Calculated properties

crystal & symmetry & case & functional & substitution energy [eV] \\
\hline
Ba₂CuTeO₆ & I4/mmm, No. 139 & Se dopant on a Te site (SeTe), 1 in 4 & r2SCAN+D3(BJ) & 2.66 \\
Mg₆Rh₂Pt & P-3m1, No. 164 & Cu dopant on a Rh site (CuRh), 1 in 8 & hybrid DFT (HSE06) & 1.66 \\
MoN & P3m1 & Sb substituting for Mo, 1 in 18 & hybrid DFT (HSE06) & 4.22 \\
Ba₅Hf₄S₁₃ & I4/mmm, No. 139 & Pb dopant on a Ba site (PbBa) (site 2 of 3), 1 in 10 & DFT (r2SCAN) & 4.73 \\